{"compound": "Zr7Ta8VC16", "space_group": "P-1", "method": "r2SCAN meta-GGA", "G-modulus [GPa]": 205, "elastic modulus (E) [GPa]": 494}
{"compound": "TiHCl", "space_group": "R3̄m", "method": "r2SCAN meta-GGA", "G-modulus [GPa]": 15, "elastic modulus (E) [GPa]": 38}
{"compound": "WO₂ClF", "space_group": "Cc", "method": "r2SCAN+D4", "G-modulus [GPa]": 20, "elastic modulus (E) [GPa]": 49}
{"compound": "Ni₂O₃ (dinickel trioxide)", "space_group": "R3̄c", "method": "r2SCAN+U", "G-modulus [GPa]": 81, "elastic modulus (E) [GPa]": 214}
{"compound": "ordered CuGaTe₀.₅S₁.₅", "space_group": "C2", "method": "r2SCAN+rVV10", "G-modulus [GPa]": 35, "elastic modulus (E) [GPa]": 92}
{"compound": "FeIr₅", "space_group": "C2/m", "method": "r2SCAN meta-GGA", "G-modulus [GPa]": 189, "elastic modulus (E) [GPa]": 476}
{"compound": "MnPt₃", "space_group": "I4/mmm", "method": "r2SCAN meta-GGA", "G-modulus [GPa]": 75, "elastic modulus (E) [GPa]": 202}
{"compound": "Sr₃ZrSn₁₂O₁₆", "space_group": "P1", "method": "r2SCAN meta-GGA", "G-modulus [GPa]": 16, "elastic modulus (E) [GPa]": 40}
{"compound": "La3Ga5O12", "space_group": "Ia-3d", "method": "DFT (PBEsol)", "G-modulus [GPa]": 72, "elastic modulus (E) [GPa]": 187}
{"compound": "Ca3Ga3N5", "space_group": "P-1", "method": "r2SCAN meta-GGA", "G-modulus [GPa]": 51, "elastic modulus (E) [GPa]": 132}
{"compound": "YNi2Si2", "space_group": "I4/mmm", "method": "r2SCAN meta-GGA", "G-modulus [GPa]": 79, "elastic modulus (E) [GPa]": 200}
{"compound": "Sc15Mo8ReO48", "space_group": "Fmm2", "method": "r2SCAN meta-GGA", "G-modulus [GPa]": 90, "elastic modulus (E) [GPa]": 235}
{"compound": "Li4Ni3V3Sb2O16", "space_group": "C2/m", "method": "r2SCAN+U", "G-modulus [GPa]": 66, "elastic modulus (E) [GPa]": 166}
{"compound": "Co₃Pt₇", "space_group": "P4/mmm", "method": "r2SCAN+rVV10", "G-modulus [GPa]": 104, "elastic modulus (E) [GPa]": 276}
{"compound": "HfNi₂", "space_group": "I4/mmm", "method": "r2SCAN meta-GGA", "G-modulus [GPa]": 35, "elastic modulus (E) [GPa]": 97}
{"compound": "YPd2Sn", "space_group": "Fm-3m", "method": "r2SCAN meta-GGA", "G-modulus [GPa]": 21, "elastic modulus (E) [GPa]": 58}
{"compound": "SrO₂ (strontium peroxide)", "space_group": "I4/mmm", "method": "r2SCAN+rVV10", "G-modulus [GPa]": 52, "elastic modulus (E) [GPa]": 130}
{"compound": "ZrNiSi", "space_group": "Pnma", "method": "r2SCAN meta-GGA", "G-modulus [GPa]": 108, "elastic modulus (E) [GPa]": 267}
{"compound": "CaNi₂F₆", "space_group": "Pbcn", "method": "r2SCAN meta-GGA", "G-modulus [GPa]": 38, "elastic modulus (E) [GPa]": 100}
{"compound": "Li₂CaSnO₄", "space_group": "I4̄2m", "method": "r2SCAN meta-GGA", "G-modulus [GPa]": 29, "elastic modulus (E) [GPa]": 77}
{"compound": "TaNb2Au", "space_group": "Cmmm", "method": "r2SCAN meta-GGA", "G-modulus [GPa]": 58, "elastic modulus (E) [GPa]": 158}
{"compound": "Ta₁₆SiC₈As₇", "space_group": "P6̄m2", "method": "r2SCAN meta-GGA", "G-modulus [GPa]": 140, "elastic modulus (E) [GPa]": 349}
{"compound": "Mo3Al2C", "space_group": "P4132", "method": "r2SCAN meta-GGA", "G-modulus [GPa]": 91, "elastic modulus (E) [GPa]": 240}
{"compound": "2H-molybdenum(IV) sulfide", "experiment": "Young's modulus 200 GPa (bulk, approximate)", "method": "r2SCAN+D4", "G-modulus [GPa]": 38, "elastic modulus (E) [GPa]": 92}
{"compound": "PdCu₇", "space_group": "Cmmm", "method": "r2SCAN meta-GGA", "G-modulus [GPa]": 57, "elastic modulus (E) [GPa]": 153}
{"compound": "ZrTaTe₄", "space_group": "P3̄m1", "method": "r2SCAN+D4", "G-modulus [GPa]": 20, "elastic modulus (E) [GPa]": 49}
{"compound": "ZnTa₂N₄", "space_group": "Fd3̄m", "method": "r2SCAN meta-GGA", "G-modulus [GPa]": 128, "elastic modulus (E) [GPa]": 322}
{"compound": "La₃Zn₃Al₂", "space_group": "Cmcm", "method": "r2SCAN meta-GGA", "G-modulus [GPa]": 30, "elastic modulus (E) [GPa]": 75}
{"compound": "Sr16Mn7ZrMo8O48", "space_group": "P-1", "method": "r2SCAN+U", "G-modulus [GPa]": 63, "elastic modulus (E) [GPa]": 165}
{"compound": "Th3P4-type Th₃Sb₄", "method": "r2SCAN+rVV10", "G-modulus [GPa]": 47, "elastic modulus (E) [GPa]": 118}
{"compound": "Sr₃Cu₂Ga₃", "space_group": "C2/m", "method": "r2SCAN meta-GGA", "G-modulus [GPa]": 22, "elastic modulus (E) [GPa]": 56}
{"compound": "Ba₃SrTa₂O₉", "space_group": "P6₃/m", "method": "r2SCAN meta-GGA", "G-modulus [GPa]": 39, "elastic modulus (E) [GPa]": 102}